1. Ti$_3$Pd$_2$ (space group P4/mmm): DFT (r2SCAN) bulk modulus 152 GPa
2. Sr$_3$Si$_2$As$_4$ (space group C2/c): diffusion Monte Carlo on cohesion (with LDA's fixed nodes, against r2SCAN+rVV10) change in cohesive energy on going from DFT to diffusion QMC -0.25 eV per atom
3. NaIrS$_2$ (space group R$\bar{3}$m): DFT (r2SCAN) bulk modulus 78 GPa
4. RbSc$_2$F$_7$ (space group Cmmm): diffusion Monte Carlo on cohesion (with LDA's fixed nodes) cohesive energy E$_{coh}$ from diffusion quantum Monte Carlo 5.555 eV per atom
5. lead aluminate (space group Ama2): the RPA on formation and cohesion (on r2SCAN's orbitals) ACFDT-RPA formation energy -2.76 eV per atom, E$_{coh}$ (RPA) 5.51 eV per atom
6. Th$_3$B$_2$C$_3$ (space group P2/m), (110) slab: DFT (PBEsol) electron work function 2.72 eV
7. Ba$_8$Bi$_4$O$_{17}$ (space group Cm): hybrid DFT (HSE06) calculated minimum direct band gap 1.90 eV
8. Sr$_2$AuIn$_5$ (space group Cmcm): DFT (r2SCAN) magnetization M 0.00 μ_B/atom
9. NaYCl4 (space group P-1): the RPA on the volume (on r2SCAN's orbitals) RPA equilibrium volume 24.36 A^3/atom
10. Ba2TeF2 (space group I4/mmm): derived from G0W0@HSE06 ΔE$_g$ (G₀W₀ − HSE06) 1.12 eV
11. CaPtIn2 (space group Cmcm): DFT (r2SCAN) atomic volume 22.6 A^3/atom
12. Ti$_3$ZnN (space group Pm$\bar{3}$m): DFT (r2SCAN) shear modulus G 100 GPa, modulus of elasticity 251 GPa